| crystal | space group | case | functional | remark | result | observed |
|---|---|---|---|---|---|---|
| Sr10N4SeS3 | P1 | - | PET-OMAD-S (machine-learned potential) | - | volume 24.8 Å³/atom | - |
| 4H-SiC | - | +1.2% shear strain between [1-100] and [0001] | LDA | doubtful | electron effective mass 0.35 m_e | unstrained SiC (4H, P63mc): electron mass 0.36 m_e (conductivity) |